Q³ α-cristobalite SiO2(101) surface (4.9 SiOH nm⁻²), band of the Si-O stretch of O bonded to Hf and Si (mixed with the Hf-O stretch of O bonded to Hf and Si; one mode per cell) at the reacting site before the step O-HfCl3* + Me2NNH2 → O-HfCl2(NHNMe2)* + HCl (earlier: HfCl4 binds at O-H and loses Cl as HCl), 1.6 nm² supercell | PBEsol (remark: not checked against measurements) | infrared intensity (per cell, field normal to the surface): 400 km/mol